{"formula": "KNa2Nb2O4", "sg": "R-3m", "xc": "r²SCAN", "total magnetic moment per atom [Bohr magnetons per atom]": 0.0}
{"formula": "TeCl₂", "sg": "P2₁/m", "xc": "r2SCAN+D4", "total magnetic moment per atom [Bohr magnetons per atom]": 0.0}